formula & symmetry & measured & theory & result \\
\hline
cesium zinc sulfide Cs2Zn3S4 & Ibam & density = 4.22 g/cm³ (Cs2Mn3S4 type, directly measured density) & r2SCAN+rVV10 & density 4.34 g/cm³; cohesive energy 3.29 eV/atom \\
cesium thallium fluoride Cs2TlF5 & C2/m & - & r2SCAN & density 5.46 g/cm³; energy above competing phases 24 meV/atom; cohesive energy 3.54 eV/atom \\
magnesium aluminum hydride MgAl2H8 & P2 & MgAl2H8 (P-3m1): density = 1.1 g/cm³ & vdW-DF-cx & density 1.40 g/cm³ \\
Eu2Mg intermetallic & I4/mcm & - & PBE & density 4.89 g/cm³; energy above competing phases 57 meV/atom; cohesive energy 1.81 eV/atom; states at Fermi level 1.43 per eV per atom \\
thallium cobalt chloride TlCoCl3 & P63/mmc & - & r2SCAN+U & density 4.96 g/cm³; energy above competing phases 14 meV/atom \\
BePO3F & P21 & - & r2SCAN+rVV10 & density 2.63 g/cm³; energy above competing phases 8 meV/atom; cohesive energy 5.59 eV/atom \\
molybdenum ruthenium boride Mo2RuB2 & P4/mbm & - & r2SCAN & density 9.41 g/cm³; cohesive energy 6.29 eV/atom; states at Fermi level 0.72 per eV per atom \\
magnesium copper phosphide MgCuP & Pnma & - & r2SCAN & density 4.48 g/cm³; energy above competing phases -15 meV/atom; cohesive energy 3.51 eV/atom \\
Na3CaS2O8F & I222 & - & PBEsol & density 2.59 g/cm³ \\
calcium cadmium phosphide CaCd2P2 & P-3m1 & density = 4.87 g/cm³ (CaAl2Si2 type, X-ray density, X-ray diffraction) & r2SCAN & density 4.84 g/cm³; energy above competing phases -102 meV/atom; cohesive energy 2.92 eV/atom \\
UO2 & Cmce & UO2 (Fm-3m): density = 10.97 g/cm³ (ceramic, sintered) & r2SCAN+U & density 10.88 g/cm³; energy above competing phases -164 meV/atom \\
lithium scandium sulfide LiScS2 & I41/amd & - & PBE & density 2.69 g/cm³; energy above competing phases 25 meV/atom; cohesive energy 4.73 eV/atom \\
Ba2Cu3O4Br2 & I4/mmm & - & r2SCAN+rVV10 & density 5.15 g/cm³; energy above competing phases 3 meV/atom; cohesive energy 4.52 eV/atom \\
calcium magnesium zinc nitride CaMgZnN2 & P2/m & - & r2SCAN & density 4.14 g/cm³; energy above competing phases -3 meV/atom; cohesive energy 3.75 eV/atom \\
titanium silicide Ti5Si3 & I4/mcm & Ti5Si3 (hexagonal, P63/mcm): density = 4.32 g/cm³ (X-ray density) & r2SCAN & density 4.43 g/cm³; energy above competing phases 27 meV/atom; cohesive energy 5.45 eV/atom; states at Fermi level 0.58 per eV per atom \\
NbSiS2Br6 & P-1 & - & r2SCAN+D4 & density 3.52 g/cm³; energy above competing phases 9 meV/atom \\